{"formula": "CsIrS₂", "sg": "P6₃/mmc", "case": "neutral Cu in an interstitial position (Cuᵢ), 32-atom supercell", "xc": "AM05", "calculated largest spacing between adjacent energy levels near the Fermi level [eV]": 0.850, "calculated gap between the highest occupied and lowest unoccupied levels [eV]": 0.000}
{"formula": "HfSe₈Ti₃", "sg": "P3̄m1", "xc": "r²SCAN+D3(BJ)", "electronic DOS in a window of about ±0.4 eV centered on the Fermi energy [states/eV per atom]": 0.243, "E_mix (ref. HfSe₂ and TiSe₂, both P3̄m1) [meV atom⁻¹]": 12.76}
{"formula": "As₂CrLa(112̄0) slab", "sg": "R3̄m", "case": "8.0-Å-thick slab", "xc": "WC", "magnetic moment [μB/atom]": 0.76}
{"formula": "beta-InSe", "case": "Mn substituting for In (MnIn), site fraction 1/16", "xc": "DFT-LDA", "net spin magnetic moment per cell [μ_B]": 4, "largest single-site spin moment (m_max) [μ_B]": 3.826}
{"formula": "Rh6Al6Si2Ge", "sg": "R-3", "xc": "r2SCAN meta-GGA", "formation enthalpy [eV atom⁻¹]": -0.81}
{"formula": "Co5Pd4Ni3", "sg": "Cm", "case": "neutral Co vacancy (next to 6 Co, 1 Ni and 5 Pd), 36-atom cell, from the pure elements", "xc": "DFT (PBEsol)", "ΔEf [eV]": 1.44}
{"formula": "CoCuNi(100) slab", "sg": "P4/nmm", "case": "3.7-Å-thick slab", "xc": "DFT (PBEsol)", "electronic DOS in a window of about ±0.2 eV centered on the Fermi energy [states/eV per atom]": 0.990, "spin polarisation of the electronic states near the Fermi level [%]": -66.85, "largest single-site spin moment (m_max) [μ_B]": 1.893}
{"formula": "AgGa₂NaS₄", "sg": "I4̄", "case": "neutral antisite S on the Ag sublattice (SAg), 32-atom supercell, referenced to the pure elements", "xc": "DFT (PBEsol)", "ΔEf [eV]": 1.86}
{"formula": "Pt₃Si₆Ti", "sg": "P3m1", "case": "neutral Si vacancy defect (VSi) (site 5 of 6), 30-atom supercell, referenced to the pure elements", "xc": "MS1", "remark": "doubtful: it includes the strain energy of another functional's geometry", "ΔEf [eV]": 1.16}
{"formula": "Bi₂MgSr₂", "sg": "Cmc2₁", "xc": "r2SCAN meta-GGA", "compression modulus [GPa]": 30}
{"formula": "EuFe₂P₂", "sg": "I4/mmm", "xc": "r2SCAN meta-GGA", "remark": "doubtful: it relaxed to a cell whose proportions differ from the given one's by over 8%", "V/N [Å³ per atom]": 16.4}
{"formula": "Se₂Sn₆Te₃", "sg": "C2/m", "xc": "PET-OMAD-S (machine-learned potential)", "remark": "doubtful: the cell and its end members may not have kept one structure", "E_mix (ref. Sn₆Se₅ and Sn₆Te₅, both C2/m) [meV atom⁻¹]": -7.605}
{"formula": "Re₂Te₁₂Zr₁₃", "sg": "Cm", "case": "far configuration", "xc": "TM", "electronic DOS in a window of about ±0.4 eV centered on the Fermi energy [states/eV per atom]": 0.595}
{"formula": "C₄Nb₂TaV", "sg": "R3̄m", "case": "Ge substituting for C (Ge(C)) (next to 3 Nb and 3 Ta), site fraction 1/16", "xc": "HSE06 hybrid DFT", "electronic DOS in a window of about ±0.4 eV centered on the Fermi energy [states/eV per atom]": 0.302}
{"formula": "CuNiSn₆", "sg": "R3̄", "xc": "HSE06 hybrid DFT", "calculated band gap [eV]": 0.00}
{"formula": "Ba₄Bi₅Sn₂", "sg": "P1̄", "case": "neutral O in an interstitial position (Oᵢ), 33-atom supercell, referenced to the pure elements", "xc": "DFT (PBEsol)", "ΔEf [eV]": -3.13}